{"compound": "unpassivated (110) face of rutile-structured SnO2", "system": "ordered monolayer of the sulfonic acid C6H6O3S (R-SO3H → RSO3* + H*, R = phenyl, H* on a surface anion), surface density 4.66 molecules per nm², 2 in each cell", "method": "rev-vdW-DF2", "remark": "not checked against measurements; sensitive to the slab's thickness; not every molecule is bonded to the surface", "reaction energy per molecule (from the uncoated surface and the gas, negative if favourable) [eV]": -2.20, "reaction energy per area (from the uncoated surface and the gas, negative if favourable) [eV/nm²]": -10.3}